Computed values

[harmonic transition-state theory on optB88-vdW//rev-vdW-DF2] the reaction Ru(Me-amd)(CO)* → Ru(CO)* + Me-amd* on Ru(0001) precovered with 9.8 O per nm², 1.02 nm² cell, Me-amd: N,N'-dimethylacetamidinate (remark: the same calculation in rev-vdW-DF2 missed its lab check on clean surfaces' barriers; DFT didn't follow the whole path): log₁₀ of the forward rate constant k_f (s⁻¹) at 200 °C = -1.7, log₁₀ of the forward rate constant k_f (s⁻¹) at 300 °C = 0.4, log₁₀ of the forward rate constant k_f (s⁻¹) at 400 °C = 1.9, log10 of the backward rate constant in site⁻¹ s⁻¹ at 300 °C and unit coverages = 4.0